r2SCAN+rVV10 predicts that Co3Al2Ge2 (cobalt aluminum germanide) (Immm) has an atomic volume of 13 Å^3/atom.
GGA-PBEsol gives intermetallic Ru2PtAg (Pmmm) an atomic volume of 15 Å^3/atom.